We ran r2SCAN meta-GGA on a neutral Si vacancy in SiSn (F-43m) (32-atom cell, Sn-rich) (remark: doubtful: it includes the strain energy of another functional's geometry) and found that its formation enthalpy is 2.39 eV.
We ran DFT-LDA on a neutral Ga-on-In antisite (next to 1 P and 3 Sb) in InGaPSb (R3m) (32-atom cell, from the pure elements) (remark: doubtful: it includes the strain energy of another functional's geometry) and found that its formation enthalpy is -0.30 eV.